First-principles data

1. α-cristobalite SiO2(101) with 4.9 single silanols per nm², reaction OH* + tBuOH → OtBu* + H2O (surface group's replacement), 1.63 nm² cell: r2SCAN+rVV10 (remark: not checked against measurements) adsorption energy prior to reaction (negative values indicate binding) -0.97 eV, ΔE_rxn (separated reactants → separated products) -0.13 eV, energy of reaction ΔEr at the most favourable site studied (reactants and products both separated) -0.21 eV, reaction energy ΔEr before product desorption, referenced to the separated reactants -0.78 eV, volatile by-product desorption energy 0.65 eV